{"formula": "molybdenum zirconium titanium selenide MoZrTiSe6", "sg": "Cm, No. 8", "xc": "r2SCAN+rVV10", "Mo-site bond length averaged over the 6 nearest neighbours [Å]": 2.574}
{"formula": "hafnium molybdenum nitride Hf3Mo4N7", "sg": "C2/m, No. 12", "xc": "DFT (r2SCAN)", "Mo-site bond length averaged over the 6 nearest neighbours [Å]": 2.258}
{"formula": "molybdenum tantalum sulfide Mo2TaS6", "sg": "C2/m, No. 12", "xc": "r2SCAN+rVV10", "Mo-site bond length averaged over the 6 nearest neighbours [Å]": 2.462}
{"formula": "chromium tantalum molybdenum carbide Cr2TaMoC4", "sg": "P2/m, No. 10", "xc": "DFT (r2SCAN)", "Mo-site bond length averaged over the 6 nearest neighbours [Å]": 2.176}
{"formula": "molybdenum zirconium vanadium telluride MoZrVTe6", "sg": "Cm, No. 8", "xc": "r2SCAN+rVV10", "Mo-site bond length averaged over the 6 nearest neighbours [Å]": 2.798}
{"formula": "hafnium molybdenum tin sulfide HfMoSnS6", "sg": "Cm, No. 8", "xc": "r2SCAN+D3(BJ)", "Mo-site bond length averaged over the 6 nearest neighbours [Å]": 2.438}
{"formula": "TaMo2S3Se3", "sg": "Cm", "xc": "r2SCAN+rVV10", "Mo-site bond length averaged over the 6 nearest neighbours [Å]": 2.525}
{"formula": "Mo4S6TeSe", "sg": "Pm, No. 6", "xc": "r2SCAN+D3(BJ)", "Mo-site bond length averaged over the 6 nearest neighbours [Å]": 2.459}